Simulation summary

1. copper manganese fluoride Cu₂Mn₃F₁₀ [P1̄, triclinic]: r²SCAN+U (remark: the magnetic order is undecided) net magnetization 0.00 μ_B/atom
2. potassium antimonide K₅Sb₄ [C2/m, monoclinic]: r2SCAN meta-GGA net magnetization 0.00 μ_B/atom
3. B₂TeSe₂ [Cmcm, orthorhombic]: HSE06 hybrid DFT theoretical energy band gap 1.47 eV
4. iron(III) oxide [C2/m, monoclinic], transition: Curie: r²SCAN linear response Curie-Weiss temperature from linear response -1671 K [measured: Fe2O3 (hematite, R-3c): Curie-Weiss temperature -2000 K]